DFT results

r2SCAN meta-GGA run on BaNi2Al (space group No. 59) finished: formation energy = -0.3 eV/atom
r2SCAN meta-GGA run on ScTiIn2 (space group P4/mmm) finished: ħω_p = 3.68 eV, RMS Fermi velocity = 6.37 ×10⁵ m/s, ρλ = 24.2 ×10⁻¹⁶ Ω m², lowest Drude plasma frequency = 1.75 eV, largest principal plasma frequency = 4.33 eV, product of bulk resistivity and mean free path (ρ_0λ) along the optimal axis = 18.1 ×10⁻¹⁶ Ω m²
r2SCAN shifted to the HSE06 gap run on TiCrFeGa (space group No. 216) finished: α_direct at λ = 589 nm = 5.0 per μm, theoretical maximum power conversion efficiency of a 0.5 μm thick solar cell from direct absorption = 8.8 %
r2SCAN meta-GGA run on In12Ga6Bi (space group No. 2) finished: 5s orbital population per In atom (occupied states) = 1.2, E_F-referenced center of mass of the occupied In 5s partial DOS = -4.87 eV, 5p orbital population per In atom (occupied states) = 1.7, E_F-referenced center of mass of the occupied In 5p partial DOS = -3.50 eV, 4s orbital population per Ga atom (occupied states) = 1.2, E_F-referenced center of mass of the occupied Ga 4s partial DOS = -6.00 eV
HSE06 hybrid DFT run on Cs2RbO (space group No. 12) finished: calculated band gap E_g = 0.0 eV
r2SCAN+rVV10 run on Sr2InSbP (space group No. 11) finished: E_F-referenced center of mass of the occupied Sb 5p partial DOS = -2.17 eV, 3p orbital population per P atom (occupied states) = 4.6, E_F-referenced center of mass of the occupied P 3p partial DOS = -2.19 eV
r2SCAN meta-GGA run on Ca2MgZn2 (space group No. 71) finished: ε′(633 nm) = -14, ε_2 at 633 nm = 6.8
r2SCAN meta-GGA run on Ni5Pt6Ge (space group Immm) finished: 4p orbital population per Ge atom (occupied states) = 2.9, E_F-referenced center of mass of the occupied Ge 4p partial DOS = -5.33 eV
r2SCAN meta-GGA run on Mg12In5Bi2 (space group No. 12) finished: ħω_p = 3.71 eV, RMS Fermi velocity = 5.69 ×10⁵ m/s, ρλ = 22.0 ×10⁻¹⁶ Ω m², lowest Drude plasma frequency = 3.52 eV, largest principal plasma frequency = 4.06 eV, product of bulk resistivity and mean free path (ρ_0λ) along the optimal axis = 18.9 ×10⁻¹⁶ Ω m²
r2SCAN meta-GGA run on Be2TeSe (space group No. 122) finished: electron density-of-states effective mass = 0.85 m_0, N_c at 300 K = 2e+19 per cm³, energy offset of the second conduction band from the first = 0.00 eV, effective mass (holes) = 0.58 m_0, DOS effective mass m*_DOS (holes) = 0.78 m_0, 300 K effective density of valence-band states N_V = 1.7e+19 per cm³
r2SCAN meta-GGA run on La6Mg5Ga (space group No. 65) finished: resistivity × MFP, worst axis = 34.6 ×10⁻¹⁶ Ω m²
r2SCAN meta-GGA run on MgZr3Ti2 (space group No. 123) finished: average Bader charge of Mg = 0.96 e, average Bader charge of Zr = -0.48 e, average Bader charge of Ti = 0.23 e
HSE06 hybrid DFT run on InHfIrO6 (space group P42nm) finished: calculated band gap E_g = 1.8 eV
r2SCAN shifted to the HSE06 gap run on SrCaF4 (space group No. 166) finished: photon energy hν at the 1 per micron onset of direct absorption = 9.26 eV, calculated onset–gap separation (E_onset − E_gap) = 0.22 eV, photon energy hν at the 10 per micron onset of direct absorption = 9.98 eV, α_direct at λ = 589 nm = 0.00 per μm, theoretical maximum power conversion efficiency of a 0.5 μm thick solar cell from direct absorption = 0.0 %
r2SCAN meta-GGA run on Pt9Zn2Sb (space group No. 123) finished: G-modulus = 73.1 GPa, Young's modulus = 198 GPa, transverse contraction ratio = 0.35, crystallographic density D_x = 18.1 g/cc, B = 227 GPa, universal anisotropic index = 0.17
r2SCAN meta-GGA run on Mg3ZnGa2 (space group No. 65) finished: CIELAB lightness = 88, colour parameter a* = -2, CIE b* = -4, CIE 1976 a,b chroma = 5
r2SCAN+U run on BaCeInBr6 (space group P-31c) finished: average Bader charge of Ba = 1.58 e, average Bader charge of Ce = 1.99 e, average Bader charge of In = 0.79 e, average Bader charge of Br = -0.73 e
r2SCAN+U+rVV10 run on Cr3TeI6Cl (space group No. 156) finished: magnitude of the spin contribution to the chromium magnetic moment in the presence of SOC = 3.21 Bohr magnetons, magnitude of the spin contribution to the tellurium magnetic moment in the presence of SOC = 0.36 Bohr magnetons
r2SCAN+rVV10 run on C10H22O4SeSn2 (space group No. 2) finished: calculated band gap E_g = 4.0 eV
r2SCAN+rVV10 run on C7H7NO4S (space group No. 14) finished: energy above the ground-state hull = 403 meV atom⁻¹, cohesive energy (E_coh) = 4.72 eV/atom, crystallographic density D_x = 1.72 g/cc
r2SCAN + SOC run on TlInCl2 (space group P4mm) finished: r2SCAN+SOC band gap = 2.17 eV
HSE06 hybrid DFT run on C3H9ClOPdS (space group No. 14) finished: calculated band gap E_g = 4.2 eV
r2SCAN+U run on MnF3 (space group Pm-3m) finished: volume magnetization μ_0M = 0.83 T, DOS spin polarization at E_F = 100 %
r2SCAN meta-GGA run on Pd7AgTe2 (space group No. 139) finished: Pd 4d PDOS at E_F (states/eV/Pd atom) = 0.43, Ag 4d PDOS at E_F (states/eV/Ag atom) = 0.11, Te 5s PDOS at E_F (states/eV/Te atom) = 0.038, Te 5p PDOS at E_F (states/eV/Te atom) = 0.68